DFT results

gaseous VO(OiPr)3⁺ (doublet, cation of: triisopropoxooxovanadium) was studied in ωB97X-D3(BJ), where its lowest Hirshfeld spin population on one isopropoxo ligand equals 0.00 and its highest Hirshfeld spin population on one isopropoxo ligand equals 0.95.